When AlAs (F-43m) is measured, the shear modulus is 42.4 GPa and the Young's modulus is 116 GPa. DFT-r2SCAN gives WZ aluminum arsenide a hole mass (harmonic mean over directions) of 0.328 m_e, a shear modulus (Hill average) of 44.01 GPa, a Young's modulus (Hill average) of 110.8 GPa, an elastic constant C11 of 141.2 GPa and an elastic constant C12 of 51.39 GPa. DFT-PBE gives ordered CrSe0.5Te0.5 (P-6m2) a density of 6.039 g/cm³, a mean distance to the nearest neighbour of 2.752 Å, a lattice constant a of 3.954 Å, a lattice constant c of 6.308 Å and a mean distance from the Cr site to its 8 nearest neighbours of 2.870 Å.